{"formula": "NiSi2", "sg": "Fm-3m", "case": "free-standing 0.76 nm thick (110) film, 4 atomic layers, 300 K, current along [1-10]", "xc": "PBEsol on rescaled r²SCAN geometries", "remark": "not checked against measurements", "G_ball/W (ΔEF = -0.2 eV) [G₀/nm]": 3.93, "G_ball/W (ΔEF = -0.1 eV) [G₀/nm]": 4.28, "G_ball/W (ΔEF = +0.1 eV) [G₀/nm]": 5.26, "G_ball/W (ΔEF = +0.2 eV) [G₀/nm]": 5.44}
{"formula": "pristine tungsten (100) surface", "case": "one impact of a neutral 15 eV He atom, incident at 90° to the surface plane, undeflected path 1.45 Å from one W and 1.70 Å from a second, both in the topmost layer, target temperature 0 K, depth increasing inward from the highest host atom", "xc": "r²SCAN molecular dynamics", "remark": "one trajectory, not a mean", "potential energy change ΔV at 0.5 fs along the trajectory [eV]": 0.06, "potential energy change ΔV at 2.9 fs along the trajectory [eV]": 0.22, "potential energy change ΔV at 5.4 fs along the trajectory [eV]": 0.63, "potential energy change ΔV at 7.9 fs along the trajectory [eV]": 1.62, "potential energy change ΔV at 10.5 fs along the trajectory [eV]": 4.22, "potential energy change ΔV at 13.5 fs along the trajectory [eV]": 6.97}
{"formula": "beta-zirconium monosilicide", "sg": "Cmcm", "case": "(001)-oriented single crystal, current direction [100], completely diffuse boundary scattering at the surfaces", "xc": "r²SCAN + a Boltzmann size-effect model", "remark": "not checked against measurements; its bulk resistivity comes from a calculation that missed its lab check", "line resistivity at 295 K (5 nm CD, aspect ratio 1) [μΩ cm]": 74.1, "line resistivity at 295 K (10 nm CD, aspect ratio 1) [μΩ cm]": 44.1, "line resistivity at 295 K (20 nm CD, aspect ratio 1) [μΩ cm]": 28.9}
{"formula": "Ta2N", "sg": "P-31m", "case": "F trapped at a vacancy of N, the lowest of the inequivalent N sites, F next to 4 Ta and 2 N, including the vacancy's formation, F taken from HF with release of H2, removed N referred to the pure element", "xc": "DFT-r2SCAN", "remark": "not checked against measurements", "heat of solution without zero-point correction [eV]": 4.83, "dissolution energy including zero-point vibrational energy [eV]": 4.80}
{"formula": "SiN:H (amorphous, H content 20 at.%, model Si44N62H26)", "case": "reaction Si-N + H2O → Si-OH + H-N of one molecule with one Si-N bond, 3 typical bonds, averaged", "xc": "r²SCAN+rVV10", "remark": "barely checked against measurements; the glass is a bond-switching model; probably about 0.2 eV too low, to judge by coupled cluster on molecules; many such bonds gave no path; at some sites the attacked bond doesn't fully break; at some sites it includes a lasting rearrangement of the glass", "transition-state energy relative to the gas-phase molecule and pristine glass [eV]": 1.87}
{"formula": "oxygen vacancy in amorphous In–Ga–Zn–O (In:Ga:Zn = 4:2:3)", "case": "realization no. 6 of the 168-atom cell", "xc": "HISS", "remark": "a learned potential made the glass; not checked against measurements; corrected for the glass's own relaxation", "percolation barrier for migration, referenced to the deepest site, charge +2 [eV]": 1.20}
{"formula": "the reaction CH2CHCHCH2* + O* → CH2CHCCH2* + OH* on Ir(211)", "xc": "RPBE//rev-vdW-DF2", "reaction barrier referenced to the separately adsorbed reactants [eV]": 2.19}
{"formula": "amorphous SiO2 with a methylated surface, used as a model of SiOCH, having 2.8 Si-CH3 and 1.4 OH per square nanometer", "case": "reaction OH* + APTES → C9H22NO3Si* + H2O (APTES = (3-aminopropyl)triethoxysilane), in-plane cell area 1.45 nm², pressure of the gas 10 Pa", "xc": "transition-state theory on optB88-vdW//r²SCAN+rVV10", "remark": "r2SCAN+rVV10 missed its lab check on sticking probabilities; one patch of a glass that a learned potential made; the slab may have a lower form; with estimated vibrations", "log10 of the net rate per site in s⁻¹ at 150 °C, ignoring competing reactions": -7.6, "log10 of the net rate per site in s⁻¹ at 250 °C, ignoring competing reactions": -6.0, "log10 of the net rate per site in s⁻¹ at 350 °C, ignoring competing reactions": -6.0, "log10 of the net rate per site in s⁻¹ at 450 °C, ignoring competing reactions": -5.9}
{"formula": "gas-phase reaction Si(nPr)Cl3 → SiCl3 + nPr", "xc": "ωB97M-V//PBE0-D3(BJ)", "DH_298 (bond dissociation enthalpy) [kJ mol⁻¹]": 387.6, "Gibbs free energy of reaction at 298 K and 1 bar [kJ mol⁻¹]": 330, "Gibbs free energy of reaction at 500 K and 1 bar [kJ mol⁻¹]": 288, "Gibbs free energy of reaction at 700 K and 1 bar [kJ mol⁻¹]": 247}
{"formula": "amorphous Ga-Zn-O with Ga:Zn = 1:5", "case": "O atom (neighbours Zn at 1.83 Å (which has 4 O), Zn at 1.90 Å (4 O), Zn at 1.90 Å (4 O); 3.15 Å from the defect) at an O vacancy (charge 0; the missing O was bonded to 4 Zn; nearest metals Zn at 1.4 Å, Zn at 1.9 Å, Zn at 1.9 Å, Ga at 3.3 Å and Zn at 3.5 Å)", "xc": "HSE06 ΔSCF on r²SCAN geometries", "remark": "not checked against measurements; a learned potential made the glass", "O 1s chemical shift in binding energy, referenced to the average of all O sites in the defect-free film [eV]": -0.90}
{"formula": "amorphous Ga-Zn-O with Ga:Zn = 5:1", "case": "Ga atom (neighbours O at 1.86, 1.88, 1.89 and 1.90 Å; nearest metal Ga at 2.95 Å; 4.06 Å from the defect) at an O vacancy (charge +1; the missing O was bonded to 3 Ga; nearest metals Ga at 1.9 Å, Ga at 2.1 Å, Ga at 2.2 Å, Zn at 2.9 Å and Ga at 3.0 Å)", "xc": "HSE06 on r²SCAN geometries", "remark": "a learned potential made the glass; it may ionize in a larger cell; this form is never the stable one in HSE06", "s contribution to the local spin moment in the PAW sphere [electrons]": 0.007, "np↑ − np↓ within the atomic PAW sphere [electrons]": 0.004, "d-orbital spin population in the atom's PAW sphere [electrons]": 0.001}
{"formula": "clean Si(001)-2×1", "case": "band of the bend of SiH bonded to C and two Si (mixed with the C-Si stretch of SiH2 bonded to C and Si; skeletal bend at C bonded to four Si; the 2nd highest in wavenumber of 3 such; one mode per cell) at the reacting site after the step Si2H6(g) → Si2H5* + H* (at the two atoms of one dimer (bare Si and bare C)), 2.4 nm² cell", "xc": "r²SCAN+rVV10", "remark": "the product may have lower forms", "ν̃_harm [cm⁻¹]": 723, "harmonic frequency with H replaced by D [cm⁻¹]": 530}
{"formula": "hydroxylated m-HfO2(001) surface at a bridging OH coverage of 7.6 nm⁻²", "case": "band of the antisymmetric Si-C stretch of CH3 bonded to Si (mixed with the rock of CH3 bonded to Si; one mode per cell) at the reacting site after the step O-H* + SiMe3(NMe2) → O-SiMe3* + HNMe2, simulation cell of 1.1 nm²", "xc": "DFT-PBEsol", "remark": "the product may have lower forms", "bond length averaged over the stretching bonds [Å]": 1.872}
{"formula": "Rh2Si", "sg": "Pnma", "case": "randomly placed Rh atoms on Si sites, 6.2 per 100 lattice sites, or 19% of the Si sites", "xc": "DFT-PBEsol", "remark": "the perfect host distorts too", "root-mean-square displacement of atoms from their ideal lattice positions [Å]": 0.13, "largest principal strain against the perfect crystal at equal volume (in any cell, uncertain by up to 2 points) [%]": 2.0}
{"formula": "clean (0001) surface of ruthenium", "case": "reaction MoCl5 → MoCl4* + Cl* at a full inhibitor layer of bis(dimethylamino)dimethylsilane (bound by SiMe2(NMe2)2 → SiC6H17N2* + ½ H2; 1.9 per nm²), less one molecule per cell,, supercell area of 1.57 nm²", "xc": "rev-vdW-DF2//r²SCAN+rVV10", "remark": "not checked against measurements", "ETS relative to the separated reactants [eV]": -5.25, "activation barrier from the adsorbed state [eV]": 0.11, "increase in TS energy caused by the inhibitor, relative to the uninhibited surface, each at its best site [eV]": -0.17, "ΔE_rxn (separated reactants → adsorbed products) [eV]": -5.57}
{"formula": "hydroxylated monoclinic ZrO2 (-111) surface with a bridging OH density of 4.5 nm⁻²", "case": "reaction O-[C3H9Si]* + HfCl4 → O-HfCl3* + [C3H9Si]Cl at a full inhibitor layer of (dimethylamino)trimethylsilane (bound by SiMe3(NMe2) + H* → SiC3H9* + C2H7N; 3.0 per nm²), in-plane cell area 1.33 nm², pressure of the gas 10 Pa", "xc": "transition-state theory on HSE06-D3(BJ)//r²SCAN+rVV10", "remark": "not checked against measurements; from a constrained structure, not a true saddle; the top may be a constrained point on the way into the layer; with estimated vibrations", "activation energy for reaction out of the adsorbed state from the Arrhenius equation at 250 °C [eV]": 0.83, "base-10 logarithm of the unimolecular rate constant from the adsorbed state in s⁻¹ at 250 °C": 4.7, "log10 kr (reverse reaction, kr in s⁻¹) at 250 °C": 0.1, "log10 of the reaction probability at 250 °C": -8.4}
{"formula": "gas-phase dissociation InMe2(dmp)⁻ (rearranged) → InMe2 + dmp⁻", "case": "dmp: 3-dimethylaminopropyl", "xc": "ωB97M-V//ωB97X-D3(BJ)", "remark": "not checked against measurements; the ion is at best metastable; a dipole-bound anion wouldn't show in this basis", "dissociation energy at 0 K [eV]": 2.84}
{"formula": "isolated system of one neutral calcium atom and one neutral strontium atom", "case": "pair energy minus the sum of the isolated-atom energies, lowest state found", "xc": "scalar-relativistic MP2", "remark": "not checked against measurements", "interaction potential at an internuclear distance of 0.9 Å [eV]": 213.7, "interaction potential at an internuclear distance of 1 Å [eV]": 142.8, "interaction potential at an internuclear distance of 1.1 Å [eV]": 98.98, "interaction potential at an internuclear distance of 1.2 Å [eV]": 69.54, "interaction potential at an internuclear distance of 1.3 Å [eV]": 49.70, "interaction potential at an internuclear distance of 1.4 Å [eV]": 35.82}
{"formula": "amorphous InGaZnO4 of low density (5.53 g/cm³)", "case": "O atom (bonded to 3 In and 1 Ga at 1.78 to 2.43 Å), defect-free, quenched sample 3", "xc": "HSE06 on r²SCAN geometries", "remark": "such values missed their lab check; a learned potential made the glass", "¹⁷O NMR quadrupolar coupling parameter C_Q [MHz]": -3.54}
{"formula": "TaF5 + SiH2Cl2 → TaClF4 + SiH2ClF TS (ligand exchange, gas phase)", "case": "on the S = 0 spin surface", "xc": "ωB97X-D3(BJ)", "imaginary frequency ν‡ (absolute value) [cm⁻¹]": 175, "Hirshfeld charge of the first reactant fragment [e]": -0.05}
{"formula": "one Al atom on free-standing monolayer 1T-SnS2 with two S vacancies, one in each face and as close as they can be", "case": "where it lands", "xc": "r²SCAN+rVV10", "remark": "the spin state depends on the k-mesh", "Hirshfeld magnetic moment of Al [Bohr magnetons]": 0.03, "total spin moment of the cell [Bohr magnetons]": 1}
{"formula": "additional rhodium atom in the amorphous Ti42Si8N50 matrix", "case": "initially placed in the largest voids and relaxed, averaged over sites", "xc": "RPBE on r²SCAN geometries", "remark": "the same calculation in r2SCAN missed its lab check; a learned potential made the glass; single hops understate the barrier to diffusion", "single-hop diffusion barrier, easiest hop [eV]": 0.87, "saddle-point energy of the lowest-barrier hop relative to bulk Rh [eV]": 1.35}
{"formula": "addition MoO2I2(g) + NH3(g) → Mo(NH2O)(OH)I2(g)", "xc": "ωB97M-V//ωB97X-D3(BJ)", "Eckart tunnelling correction κ (triplet path, highest transition state, 100 °C)": 1.1, "Eckart tunnelling correction κ (triplet path, highest transition state, 200 °C)": 1.1, "Eckart tunnelling correction κ (triplet path, highest transition state, 300 °C)": 1, "Eckart tunnelling correction κ (triplet path, highest transition state, 400 °C)": 1}
{"formula": "V_OH defect (one H inside an O vacancy) in a-In-Ga-Zn-O with In:Ga:Zn = 5:1:6", "case": "Fermi level at the conduction-band minimum, relative to ½O2 and ½H2", "xc": "DD-PBE0", "remark": "a learned potential made the glass; not checked against measurements; some of its traps are shallow in r2SCAN, and may ionise in a larger cell", "root-mean-square deviation of the formation energy from its site average, charge -1 [eV]": 0.67}